MoBr4(ads) on Mo(110)
functional: detailed balance with unit sticking on rev-vdW-DF2
remark: this method missed its lab check on binding energies; some starts fell apart, so it may be short-lived
log₁₀ of the desorption rate coefficient in s⁻¹ at 200 °C: -49.0
log₁₀ of the desorption rate coefficient in s⁻¹ at 300 °C: -37.4
log₁₀ of the desorption rate coefficient in s⁻¹ at 400 °C: -29.2

atomic Zn adsorbed on Ru(0001)
functional: detailed balance with unit sticking on RPBE//rev-vdW-DF2
remark: the same calculation in rev-vdW-DF2 missed its lab check on binding energies
log₁₀ of the desorption rate coefficient in s⁻¹ at 200 °C: 1.7
log₁₀ of the desorption rate coefficient in s⁻¹ at 300 °C: 3.8
log₁₀ of the desorption rate coefficient in s⁻¹ at 400 °C: 5.2